HfTiMnRh, (110) slab, thickness t ≈ 9 Å by r2SCAN meta-GGA (remark: doubtful) -> density of states within about 0.2 eV of the Fermi energy 0.573 states/eV per atom, spin polarisation in the vicinity of the Fermi level -33.08 %, max. atomic spin moment ms 3.442 Bohr magnetons